First-principles data

Q: What does BLYP give for Ba8Mg2InSn (I4/mmm)?
A: The electronic density of states near the Fermi level (within about 0.4 eV) is 0.903 states/eV per atom.

Q: What does PET-OMat-S (machine-learned potential) give for the (101) facet of ordered MgIn0.8Al0.2 (P4/mmm) (9.4 Å thick)?
A: The surface formation energy is 0.6 J/m^2.

Task: estimate the HSE03 result for the (10-10) facet of PdRhIr (P-3m1) (7.0 Å thick).
Answer: electron work function 5.0 eV

Task: estimate the HISS result for the (100) facet of In2S3 (P21/m) (12.4 Å thick).
Answer: ionization energy 8.0 eV

In the lab, PtSi (Pnma) shows a work function of 4.97 eV.
Q: What does DFT (PBEsol) give for the (110) facet of orthorhombic PtSi (Pnma) (7.6 Å thick)?
A: The electron work function is 4.8 eV.

Task: estimate the r2SCAN meta-GGA result for rhenium on the platinum site in 1T-PtS2 (site fraction 1/9).
Answer: net spin magnetization integrated over the cell 2.999 μB and largest local magnetic moment (spin contribution) 2.263 μB

Q: What does r2SCAN+SOC give for Mo4V3 (R-3)?
A: The electronic density of states near the Fermi level (within about 0.4 eV) is 0.722 states/eV per atom.

Task: estimate the DFT (PBEsol) result for a (0001)-oriented film of Y3Ca (thickness ≈ 11 Å, indexed as {0001} in the underlying hexagonal cell, Sr substituted for the outermost Ca).
Answer: electron work function 3.1 eV

Q: What does r2SCAN meta-GGA give for chlorine on the boron site in BaB6 (Pm-3m) (doped with 2.08% chlorine) (remark: doubtful)?
A: The net spin magnetization integrated over the cell is 0.000 μB.

Task: estimate the HSE06 hybrid DFT result for a neutral Ge-on-Si antisite (next to 2 C) in Si4C3Ge (Pmc21) (32-atom cell, from the pure elements) (remark: doubtful: it includes the strain energy of another functional's geometry).
Answer: defect formation energy 0.6 eV

Q: What does PBE0 give for α-Y2Si2O7?
A: The calculated max. energy gap near E_F is 7.311 eV and the calculated ε(lowest unoccupied) − ε(highest occupied) is 7.311 eV.

Task: estimate the DFT (PBEsol) result for Mn substituting for Mo in WMoSn (I4/mmm) (1 in 10).
Answer: electronic density of states near the Fermi level (within about 0.4 eV) 0.430 states/eV per atom